Simulation summary

r2SCAN run on CoNi8 (space group I4/mmm) finished: total magnetic moment per atom = 0.84 μB/atom
r2SCAN+U run on Bi2FeTiO6 (space group P1, No. 1) finished: total magnetic moment per atom = 0.00 μB/atom
r2SCAN run on LaZr2Co2 (space group I4/mmm, No. 139) finished: total magnetic moment per atom = 0.00 μB/atom
r2SCAN+U run on K3UI2Cl6 (space group C2/m, No. 12) finished: total magnetic moment per atom = 0.08 μB/atom
r2SCAN run on URe2 (space group Cmcm) finished: total magnetic moment per atom = 0.54 μB/atom
r2SCAN+rVV10 run on Rb2TcBr5Cl (space group I4mm, No. 107) finished: total magnetic moment per atom = 0.00 μB/atom
r2SCAN+U+rVV10 run on KAg2CrCl6 (space group R3) finished: total magnetic moment per atom = 0.30 μB/atom
r2SCAN+U run on Rb2CuZnF6 (space group Pmmm, No. 47) finished: total magnetic moment per atom = 0.00 μB/atom
r2SCAN run on CrRhPd6 (space group P4/mmm, No. 123) finished: total magnetic moment per atom = 0.14 μB/atom
r2SCAN+U run on CuFe3(PO4)4 (space group Pm, No. 6) finished: total magnetic moment per atom = 0.00 μB/atom
r2SCAN+U run on RaLa2Cr2TiO9 (space group Cmmm) finished: total magnetic moment per atom = 0.00 μB/atom
r2SCAN+U run on Ra2LuPuO6 (space group Fm-3m) finished: total magnetic moment per atom = 0.00 μB/atom